Calculated properties

Task: estimate the r2SCAN result for a Ga atom (bonded to 4 O; 3.85 Å from the defect) at an O vacancy (charge 0; the missing O was bonded to 2 In and 1 Zn; nearest metals Zn at 1.6 Å, In at 1.9 Å, In at 1.9 Å, Ga at 3.3 Å and Zn at 3.6 Å) in amorphous InGaZnO4 (cooled at 3 K/ps) (remark: such values missed their lab check; a learned potential made the glass).
Answer: C_Q (e²qQ/h) of ⁷¹Ga -26.8 MHz and EFG asymmetry parameter η 0.78